Pd-Cu compound Pd₈Cu (space group I4/mmm); r2SCAN; elastic constant C11 261 GPa; elastic constant C12 106 GPa; elastic constant C13 160 GPa; elastic constant C33 218 GPa; elastic constant C44 80.4 GPa; elastic constant C66 29.3 GPa
ScMgZn2 (space group P63/mmc); r2SCAN; V_zz(Sc) -1.15 ×10²¹ V/m²; asymmetry parameter of the electric field gradient at Sc 0.00; modulus of the scandium nuclear quadrupole coupling e²Qq/h 6.12 MHz; highest nuclear quadrupole resonance frequency of scandium 1.31 MHz; V_zz(Mg) 1.61 ×10²¹ V/m²; asymmetry parameter of the electric field gradient at Mg 0.00